Calculated properties

[HSE06] SrNb2O4 (space group Pbcm, #57): net spin moment = 0.0 Bohr magnetons per atom
[r²SCAN+U] AlVMoO7 (space group Pnma, #62): net spin moment = 0.0 Bohr magnetons per atom
[r²SCAN] Ru3GaGe2 (space group P4/mmm, #123): net spin moment = 0.0 Bohr magnetons per atom
[r²SCAN] Y5SeS5 (space group C2/m, #12): net spin moment = 0.0 Bohr magnetons per atom
[r²SCAN] rutile MgF2 (space group P42/mnm): net spin moment = 0.0 Bohr magnetons per atom
[rev-vdW-DF2] Y4Bi3Te (space group I4/mmm): net spin moment = 0.0 Bohr magnetons per atom
[r²SCAN+rVV10] La5SbTe4 (space group I4/mmm, #139): net spin moment = 0.0 Bohr magnetons per atom
[r²SCANh] Bi2NiO6 (space group P42/mnm, #136) (remark: the magnetic order is undecided): net spin moment = 0.0 Bohr magnetons per atom
[r²SCAN] TaBe2B2 (space group I4/mmm, #139): net spin moment = 0.0 Bohr magnetons per atom
[r²SCAN] Sr2ZnS3 (space group Pnma, #62): net spin moment = 0.0 Bohr magnetons per atom
[r²SCAN] La3InTe6 (space group Pnnm, #58): net spin moment = 0.0 Bohr magnetons per atom
[r²SCAN] V3S (space group I-42m): net spin moment = 0.0 Bohr magnetons per atom